First-principles data

Compound & Space group & Functional & V/N [Å³/atom] \\
\hline
tetragonal Cs3 La2 Na1 O12 Ru2 & P$\bar{4}$m2 & SevenNet-l3i5 (machine-learned potential) & 16.7 \\